Simulation summary

When H interstitial in an amorphous Ga-Zn mixed oxide (Ga:Zn = 1:2 by moles of metal) (156-atom sample no. 6) is calculated with HSE06 + transition-state theory with r²SCAN prefactors (remark: a learned potential made the glass; the activation energy is too high, to judge by measurements; a lower path may be missing), the activation energy of the defect's diffusivity (charge +1, 100 to 400 °C) is 1.23 eV and the log10 of the diffusivity's Arrhenius prefactor in cm²/s (charge +1, 100 to 400 °C) is -0.5. When the removal of one surface atom as CuBr2(g) on Cu(110) + 2.8 Br/nm² (adsorbed on the bare surface) (0.72 nm² cell) is calculated with rev-vdW-DF2//r²SCAN+rVV10 (remark: not checked against measurements; an upper bound), the removal energy (at the easiest site found, with any ligands taken from the surface) is 4.41 eV. When TiO2:Al (rutile, 2 Al_Ti + 1 V_O in 8 f.u.) (lowest arrangement found, (101) film at -1% biaxial strain, space group P1, the ideal rutile cell's axes, single domain at 0 K and fixed strain) is calculated with r²SCAN+rVV10 with PBEsol's Born charges and ε∞ (remark: this method missed its lab check; undoped rutile TiO2 comes out much too soft), the mean static permittivity is 41.5, the static permittivity normal to the film is 57.8, the static permittivity along a is 30.9, the static permittivity along b is 30.5 and the static permittivity along c is 63.0. When the bond scission of adsorbed Ru(CO)2 that gives Ru(CO)* and CO* on the Al-terminated (100) surface of RuAl is calculated with r²SCAN+rVV10//rev-vdW-DF2 (remark: the same calculation in rev-vdW-DF2 missed its lab check), the activation barrier from the adsorbed reactant is 2.22 eV. When a hexagonal wurtzite GaN(0001) slab between the Ta-terminated (111) surfaces of two TaC electrodes shorted together (8 cation planes thick, rock-salt TaC strained to fit the film, single domain, at the interface that the polarization points toward) is calculated with r²SCAN+rVV10 (remark: not checked against measurements; an interface reacted; the film reconstructed here), the distance from the film's outermost cations to the electrode's first plane is 3.00 Å, the buckling of the electrode's first plane is 0.00 Å, the Bader charge of the nearer half of the electrode is 13.80 e/nm², the mean Bader charge of the film's outermost N is -1.62 e and the greatest height of the film's N beyond its outermost cations is 1.89 Å. When a Zn atom (neighbours O at 2.00, 2.02, 2.03 and 2.07 Å; H at 1.69 Å; nearest metal In at 3.03 Å; 1.69 Å from the defect) at interstitial H (charge 0; as H on metal; nearest metals Zn at 1.7 Å, Zn at 1.8 Å, Zn at 2.9 Å, In at 3.1 Å and Zn at 3.2 Å) in amorphous In-Zn-O with In:Zn = 1:2 is calculated with LAK on r²SCAN geometries (remark: a learned potential made the glass; the isotropic part lacks core polarization; this form is never the stable one in HSE06), the isotropic ⁶⁷Zn hyperfine coupling is -42.7 MHz, the principal ⁶⁷Zn hyperfine value (smallest in size) is -29.6 MHz, the principal ⁶⁷Zn hyperfine value (middle in size) is -35.3 MHz and the principal ⁶⁷Zn hyperfine value (largest in size) is -63.1 MHz. We ran RPBE//rev-vdW-DF2 on AlH2(N(CH3)2) on the Al-termination of Al3Ta(110) (remark: the same calculation in rev-vdW-DF2 missed its lab check) and found that its adsorption energy (negative if bound) is -1.57 eV and its formation energy (against Al(s), CH4(g), NH3(g) and H2(g)) is 1.20 eV. We ran HSE06-D3(BJ)//r²SCAN+rVV10 on the etch step (*N)3Si(NH2) + HF(g) → (*N)3SiF + NH3(g) (HF replacing NH2) on amorphous Si3N4 surface terminated with 4.3 NH2 and 4.3 NH per nm² (at the Si that starts bonded to N at 1.73, N at 1.73, N at 1.79 and N at 1.79 Å, whose 1.73 Å bond breaks, 1.16 nm² cell) (remark: its edge-sharing tetrahedra may be unusually reactive; one patch of a glass that a learned potential made; one site of one small amorphous model; the surface is metastable, as it has a lower form) and found that its theoretical gap of the thin slab with its surface states (after the step, with any gaseous product gone) is 4.56 eV, its highest occupied level of the slab (after the step, with any gaseous product gone, relative to vacuum) is -5.57 eV and its lowest unoccupied level of the slab (after the step, with any gaseous product gone, relative to vacuum) is -1.00 eV. When the Cl + Ag system (two neutral atoms in free space) (lowest electronic state found, relative to the separate atoms) is calculated with scalar-relativistic r²SCAN (remark: not checked against measurements), the interaction energy (1.2 Å apart) is 44.11 eV, the interaction energy (1.3 Å apart) is 27.79 eV, the interaction energy (1.4 Å apart) is 16.95 eV, the interaction energy (1.5 Å apart) is 9.678 eV, the interaction energy (1.6 Å apart) is 4.814 eV and the interaction energy (1.8 Å apart) is -0.482 eV. We ran CCSD(T)//ωB97X-D3(BJ) on the gas-phase EI fragmentation TaClBr + e⁻ → [TaBr]⁺ + Cl + 2e⁻ (remark: not checked against measurements; a ground state's spin is unsure) and found that its thermochemical threshold energy at 0 K is 12.50 eV. We ran transition-state theory on rev-vdW-DF2//r²SCAN+rVV10 on the reaction [C2H5O]* + Hf(NMe2)4 → NMe2* + [C2H5O]Hf(NMe2)3 (Hf(NMe2)4 = tetrakis(dimethylamido)hafnium) at a full inhibitor layer of ethanol (bound by EtOH → C2H5O* + ½ H2; 5.4 per nm²), less one molecule per cell, on clean cobalt (0001) surface (1.47 nm² cell, gas at 10 Pa) (remark: not checked against measurements; an unconfirmed saddle; the reference layer relaxed to a lower form; with estimated vibrations) and found that its log10 of the rate constant of the reaction from the adsorbed state in s⁻¹ (250 °C) is -7.2. When the Xe + Lu system (two neutral atoms in free space) (lowest electronic state found, relative to the separate atoms) is calculated with scalar-relativistic Hartree-Fock (remark: not checked against measurements), the interaction energy (2.6 Å apart) is 1.963 eV, the interaction energy (2.8 Å apart) is 1.243 eV, the interaction energy (3 Å apart) is 0.785 eV, the interaction energy (3.25 Å apart) is 0.463 eV, the interaction energy (3.5 Å apart) is 0.280 eV and the interaction energy (3.75 Å apart) is 0.167 eV. When defect-free O site near the all-amorphous interface of Al2O3 on InGa3Zn2O8 (4.0 Å into the amorphous InGa3Zn2O8 from interface 1, total charge +1, reaction: O-H → H on another O, sought towards the channel's middle) is calculated with HISS (remark: one path at one site in one model; the products have a lower arrangement; not checked against measurements), the reverse barrier is 0.67 eV and the reaction energy (final less initial state) is -0.61 eV. We ran PBEsol on rescaled r²SCAN geometries on a freestanding nanowire (growth direction [100], diameter 1.23 nm) of Ir [Fm-3m, #225] (32 atoms per repeat) and found that its density of states at the Fermi level is 1.25 states/(eV atom). When a Zn atom (bonded to 4 O and 1 H; to 5 O without the defect; 1.75 Å from the defect) at interstitial H (charge -1; as H on metal; nearest metals Zn at 1.6 Å, Zn at 1.8 Å, Ga at 2.6 Å, Zn at 2.7 Å and In at 3.2 Å) in amorphous InGaZnO4 is calculated with LAK on r²SCAN geometries (remark: such values missed their lab check; a learned potential made the glass; usually not the lowest form at this charge), the quadrupole coupling C_Q of ⁶⁷Zn is -15.3 MHz. We ran r²SCAN+rVV10//rev-vdW-DF2 on dissociative splitting of O2(ads) to 2 O(ads) over Si-terminated Mo3Si (110) (remark: not checked against measurements) and found that its reaction energy (each species adsorbed separately) is -3.83 eV. We ran RPBE//r²SCAN+rVV10 on the reaction SiH2Cl2(g) → SiH2Cl* + Cl* (dissociative adsorption; the two halves go to facing atoms of two dimer rows) at whichever two nearby dimer atoms give the lowest path (bare Si and bare Si) on clean Si(001)-2×1 at an in-plane strain of +3.0% (2.51 nm² cell) (remark: r2SCAN+rVV10 missed its lab check on barriers; a bare dimer is flat rather than buckled in some state; a barrierless path may exist; on this stretched face a flat dimer may be lower; the surface has already gained unpaired spins) and found that its activation barrier (from the adsorbed state) is 0.11 eV and its overall barrier (largest rise from any state to a later one) is 0.47 eV. When the reaction SiHCl* → SiH* + Cl* on Co/Si-terminated CoSi(100) is calculated with r²SCAN+rVV10//rev-vdW-DF2 (remark: the same calculation in rev-vdW-DF2 missed its lab check; the slab's lower magnetic state isn't used), the activation barrier from the adsorbed reactant is 0.20 eV. When the CH3C(O)CC(CH3)O_ads → CH3C(C)O_ads + CH3CO_ads step on the Ru/Si-terminated surface of CsCl-type RuSi(110) is calculated with harmonic transition-state theory on RPBE//rev-vdW-DF2, the log10 of the forward rate constant in s⁻¹ (200 °C) is -3.8, the log10 of the forward rate constant in s⁻¹ (300 °C) is -1.0, the log10 of the forward rate constant in s⁻¹ (400 °C) is 0.9 and the log10 of the backward rate constant in s⁻¹ (300 °C, per site at unit coverages) is 5.1. When C diffusion along the coincidence interface of Rh(111) with Al-terminated α-Al2O3(0001) (matched at 3:1 surface cells, rotated by 30°, Al2O3 strained by -2.2% and -2.2%) is calculated with r2SCAN (remark: this method missed its lab check; an idealized interface; the cell's two interfaces act on each other across the thin layer), the segregation energy from its most stable site in bulk Rh (negative if bound) is 0.14 eV. When Cr on Al's site in wurtzite AlN [P63mc] is calculated with DD-RSH-CAM (remark: less sure for a partly filled d or f shell; this method missed its lab check), the transition level above valence band (+1/0) is 2.49 eV, the transition level below conduction band (+1/0) is 3.91 eV, the transition level above valence band (0/-1) is 3.98 eV, the transition level below conduction band (0/-1) is 2.41 eV, the transition level above valence band (-1/-2) is 6.00 eV and the transition level below conduction band (-1/-2) is 0.39 eV. We ran r2SCAN on polar orthorhombic (Pca21) Hf0.5Zr0.5O2 with Mg on 3.12% of the cation sites and compensating vacancies on 1.56% of the O sites ((001) film at -3% biaxial strain, one quasi-random Zr16Hf15MgO63 cell, uniform polarization reversal with the polar and spacer layers swapping roles) (remark: the same calculation in r2SCAN+rVV10 missed its lab check; real films switch at far lower fields) and found that its intrinsic coercive field from the path's steepest slope (forward) is 12.2 MV/cm and its intrinsic coercive field from the path's steepest slope (backward) is 10.9 MV/cm. We ran PBE0-D3(BJ)//ωB97X-D3(BJ) on the gas-phase dissociative ionization e⁻ + ZnMe(OPh) → Zn(OPh)⁺ + CH3 + 2 e⁻ (remark: not checked against measurements; a ground state's spin is unsure) and found that its thermochemical threshold energy at 0 K is 10.61 eV. We ran PBE0-D3(BJ)//ωB97X-D3(BJ) on the process e⁻ + CH3CF3 → CF3 + CH3⁻ (dissociative attachment, gas phase) (parent molecule: 1,1,1-trifluoroethane) (remark: not checked against measurements) and found that its thermochemical threshold energy at 0 K is 4.29 eV.